•O=Al2 center near the interface of a-Al₂O₃ with single-layer MoS₂, 1.2 Å into the amorphous Al2O3 from interface 1, total charge 0, reaction: O-H → bare O + H on a nearby anion; r2SCAN+rVV10 (remark: one path at one site in one model; the end is hardly a minimum; only H's modes are counted, with one too many at the saddle; not checked against measurements); zero-point correction to the forward barrier (with hydrogen): -0.104 eV; zero-point correction to the forward barrier (with deuterium): -0.073 eV; zero-point correction to the reverse barrier (with hydrogen): -0.086 eV; zero-point correction to the reverse barrier (with deuterium): -0.061 eV; zero-point correction to the reaction energy (with hydrogen): -0.018 eV; zero-point correction to the reaction energy (with deuterium): -0.013 eV
cleavage of NH₃* into NH₂* and H* on the (10-15) face of ruthenium predosed with 1.2 chd per square nanometre, 1.69 nm² cell, chd: 1,3-cyclohexadiene; harmonic transition-state theory on rev-vdW-DF2 (remark: this method missed its lab check on clean surfaces' barriers; any barrier to entering the layer is left out); log10 of the reaction probability per collision from the gas (300 °C, if the layer doesn't block it): -0.9